{"compound": "hexagonal gallium(III) iodate", "space_group": "P63, No. 173", "system": "(10-10) surface plane, outermost layer O, subsurface O, I and O", "method": "r2SCAN", "height of occupied surface states above the valence-band maximum (VBM) [eV]": 0.73, "tensile surface stress τ averaged over in-plane directions [N/m]": 0.0}
{"compound": "orthorhombic CdSr2As2", "space_group": "Cmc21, No. 36", "system": "(130) surface plane, outermost layer Sr, subsurface Cd", "method": "r²SCAN+rVV10", "E_surf [J/m^2]": 0.8}
{"compound": "tetragonal Pt2NiFe", "space_group": "P4/mmm, No. 123", "system": "V_Ni⁰ center, Ni-rich", "method": "r2SCAN", "unrelaxed E_form [eV]": 1.37, "total magnetic moment change ΔM [μ_B]": -1.2}
{"compound": "hexagonal lanthanum sesquioxide", "space_group": "P-3m1, No. 164", "system": "Sr_La center", "method": "HSE06", "remark": "the host may rearrange around Sr_La(+1)", "transition level ε(+/0) measured from the VBM [eV]": 0.41, "transition level ε(+/0) measured down from the CBM [eV]": 4.90}
{"compound": "monoclinic CuLaS2", "space_group": "P21/c, No. 14", "system": "Mg_Cu center", "method": "r²SCAN with HSE06 band edges", "remark": "further charges may be stable", "transition level ε(+/0) measured from the VBM [eV]": 2.17, "transition level ε(+/0) measured down from the CBM [eV]": 0.02}
{"compound": "Al2Se3", "space_group": "Cc", "system": "Be on Al's site, site 4a at 0 0.08 0", "method": "r²SCAN+rVV10 with HSE06 band edges", "remark": "further charges may be stable", "transition level ε(0/-) measured from the VBM [eV]": 0.88, "transition level ε(0/-) measured down from the CBM [eV]": 2.09}
{"compound": "Ag2FeSnS4", "space_group": "I-42m", "system": "(001) surface, ending in half a plane of Ag over 2 S, pattern: 1 of 2 that end so", "method": "r2SCAN", "local moment on the iron atoms nearest the surface [μ_B]": 3.30}
{"compound": "hexagonal AuLaGe", "space_group": "P63mc, No. 186", "system": "(10-12) surface plane, outermost layer a half-occupied layer of Au, subsurface Ge", "method": "r2SCAN", "workfunction [eV]": 3.8}
{"compound": "rhombohedral U3CdNa4N8", "space_group": "R-3m, No. 166", "system": "V_N center, site 18h at 0.15 0.85 0.1", "method": "r²SCAN with HSE06 band edges", "ZPL (e⁻ capture at q = +2) [eV]": 1.25, "Franck–Condon shift for electron capture at charge +2 [eV]": 0.43, "mean energy of the phonons coupled to electron capture by a center of charge +2 [meV]": 38, "classical barrier for nonradiative electron capture in the +2 charge state [eV]": 0.39, "luminescence peak if a centre of charge +2 captures an electron radiatively [eV]": 0.82, "emission linewidth at 300 K for electron capture by the +2 charge state [eV]": 0.38}
{"compound": "triclinic AlCuCOCl4", "space_group": "P-1, No. 2", "system": "(001) surface plane, outermost layer Cl, subsurface Cl and CuAlCO", "method": "r²SCAN+rVV10", "E_surf [J/m^2]": 0.2}
{"compound": "tetragonal SnPd5As", "space_group": "P4/mmm, No. 123", "system": "(112) surface plane, outermost layer 2 Pd, subsurface PdSnAs", "method": "r2SCAN", "tensile surface stress τ averaged over in-plane directions [N/m]": 2.2}
{"compound": "β-hafnium molybdate", "space_group": "C2/c, No. 15", "system": "O_i center", "method": "HSE06", "transition level ε(2+/0) measured from the VBM [eV]": 1.82, "transition level ε(2+/0) measured down from the CBM [eV]": 2.56, "transition level ε(0/2-) measured from the VBM [eV]": 3.32, "transition level ε(0/2-) measured down from the CBM [eV]": 1.05}
{"compound": "orthorhombic InAuSr", "space_group": "Pnma, No. 62", "system": "(100) surface plane, outermost layer Sr, subsurface In", "method": "r2SCAN", "E_surf [J/m^2]": 0.8}
{"compound": "tetragonal RuCaB", "space_group": "P4/nmm, No. 129", "method": "r²SCAN+rVV10", "average volume per atom [A^3/atom]": 21}
{"compound": "orthorhombic tin(II) tungstate", "system": "V_O⁰ center, site 8e at 0.1 0.1 0.9, O-rich", "method": "r2SCAN", "unrelaxed E_form [eV]": 5.34}
{"compound": "rhombohedral AlGaO3", "space_group": "R32, No. 155", "system": "(0001) surface plane, outermost layer Ga, subsurface 3 O, from the bulk band edges", "method": "HSE06", "electron affinity [eV]": 1.6}